First-principles data

At the r2SCAN level, an O atom (bonded to 2 In and 1 Zn; to 2 In and 2 Zn without the defect; 3.79 Å from the defect) at an O vacancy (charge 0; the missing O was bonded to 1 In, 1 Ga and 2 Zn; nearest metals Zn at 1.7 Å, Zn at 1.7 Å, Ga at 1.7 Å, In at 2.4 Å and In at 3.4 Å) in amorphous InGaZnO4 (cooled at 270 K/ps) (remark: such values missed their lab check; a learned potential made the glass; includes a lasting rearrangement of the glass) shows a C_Q(¹⁷O) of 5.09 MHz and an asymmetry η_Q of the quadrupole coupling tensor of 0.29.